Simulation summary

[transition-state theory on HSE06-D3(BJ)//r2SCAN+rVV10] H-terminated Si(001)-(2×1) except at the reaction site, reaction SnH3* → SnH* + H2(g) (elimination from an adsorbed fragment; the group's H leaves with one of its own H atoms) at the two atoms of one dimer (Si-SnH3 and Si-H), cell cross-section 2.36 nm² parallel to the surface (remark: not checked against measurements; a higher saddle may lie on the way; a lower path may exist; the surface rearranged as it relaxed): log10 of the rate constant of crossing the barrier in s⁻¹ (400 °C) = 2.6, log10 of the rate constant of crossing the barrier in s⁻¹ (600 °C) = 5.0, log10 of the rate constant of crossing the barrier in s⁻¹ (800 °C) = 6.5, log10 of the rate constant of crossing the barrier in s⁻¹ (1000 °C) = 7.5
[transition-state theory on r2SCAN+rVV10] strained H/GaN(0001) (ε∥ = −1.5%, H-covered away from the active site), reaction NH2* + H* → NH3(g) (recombinative desorption) at two neighbouring top atoms (Ga-NH2 and Ga-H), H adatoms at 0.75 per surface atom, 1.02 nm² cell (remark: this method missed its lab check on barriers; the products lie above the transition state; the surface rearranged as it relaxed): log10 of the rate constant of crossing the barrier in s⁻¹ (700 °C) = 5.3, log10 of the rate constant of crossing the barrier in s⁻¹ (900 °C) = 6.7, log10 of the rate constant of crossing the barrier in s⁻¹ (1100 °C) = 7.8
[transition-state theory on RPBE//r2SCAN+rVV10] non-crystalline SiO₂ with 4.1 surface OH per nm², reaction O-H* + O-TaCl4* → (O)2TaCl3* + HCl (later ligand exchange; following O-H* + TaCl5 → O-TaCl4* + HCl; the grafted Ta is bonded to one O and one OH of the surface), cell cross-section 1.45 nm² parallel to the surface (remark: r2SCAN+rVV10 missed its lab check on barriers; a higher saddle may lie on the way; one patch of a glass that a learned potential made; the products lie above the transition state; the saddle may be that of another motion): log10 of the rate constant of crossing the barrier in s⁻¹ (100 °C) = 9.3, log10 of the rate constant of crossing the barrier in s⁻¹ (200 °C) = 10.0, log10 of the rate constant of crossing the barrier in s⁻¹ (300 °C) = 10.5, log10 of the rate constant of crossing the barrier in s⁻¹ (400 °C) = 10.8
[transition-state theory on rev-vdW-DF2//r2SCAN+rVV10] β-Si3N4(0001) with 6.0 NH2 and 6.0 NH per nm², reaction N-H* + SiH2Cl2 → N-SiH2Cl* + HCl (first ligand exchange), 1.50 nm² cell (remark: r2SCAN+rVV10 missed its lab check on barriers; the products lie above the transition state; the saddle may be that of another motion): log10 of the rate constant of crossing the barrier in s⁻¹ (from the adsorbed state, 300 °C) = 10.0, log10 of the rate constant of crossing the barrier in s⁻¹ (from the adsorbed state, 400 °C) = 10.4
[transition-state theory on r2SCAN+rVV10] clean Al₀.₅Ga₀.₅N (101̄0), reaction NH3(g) → NH2* + H* (dissociative adsorption; NH2 goes to the Ga atom and H to the N atom) at two bonded surface atoms (bare Ga and bare N), cell cross-section 1.27 nm² parallel to the surface (remark: this method missed its lab check on barriers; one random arrangement of the alloy; the adsorbed state is at another site): log10 of the rate constant of crossing the barrier in s⁻¹ (from the adsorbed state, 700 °C) = 7.9, log10 of the rate constant of crossing the barrier in s⁻¹ (from the adsorbed state, 900 °C) = 8.8, log10 of the rate constant of crossing the barrier in s⁻¹ (from the adsorbed state, 1100 °C) = 9.5
[transition-state theory on HSE06-D3(BJ)//r2SCAN+rVV10] clean Si(001)-(2×1), reaction SiH3CH3(g) → SiH2CH3* + H* (dissociative adsorption; SiH2CH3 goes to the P atom and H to the Si atom) at the two atoms of one dimer (bare Si and bare P), cell cross-section 2.36 nm² parallel to the surface (remark: r2SCAN+rVV10 missed its lab check on barriers; its electronic state is in doubt): log10 of the rate constant of crossing the barrier in s⁻¹ (from the adsorbed state, 800 °C) = 10.8
[transition-state theory on HSE06-D3(BJ)//r2SCAN+rVV10] Si(001)-2×1 with H background coverage around the reaction site and one As surface atom at the nearest like site not bonded to that site, reaction Cl* + H* → HCl(g) (recombinative desorption) at the two atoms of one dimer (Si-Cl and Si-H), bare As (no H), cell area 2.36 nm² (remark: r2SCAN+rVV10 missed its lab check on barriers; the products lie above the transition state; the saddle may be that of another motion): log10 of the rate constant of crossing the barrier in s⁻¹ (400 °C) = -5.6, log10 of the rate constant of crossing the barrier in s⁻¹ (600 °C) = -0.9, log10 of the rate constant of crossing the barrier in s⁻¹ (800 °C) = 2.0, log10 of the rate constant of crossing the barrier in s⁻¹ (1000 °C) = 4.1
[transition-state theory on r2SCAN+rVV10] silicon (001) with a three-layer germanium overlayer and a clean (2×1) surface, reaction SiH3CH3(g) → SiH2CH3* + H* (dissociative adsorption) at the two atoms of one dimer (bare Ge and bare Ge), cell cross-section 2.36 nm² parallel to the surface (remark: this method missed its lab check on barriers): log10 of the rate constant of crossing the barrier in s⁻¹ (from the adsorbed state, 800 °C) = 9.8, log10 of the rate constant of crossing the barrier in s⁻¹ (from the adsorbed state, 1000 °C) = 10.2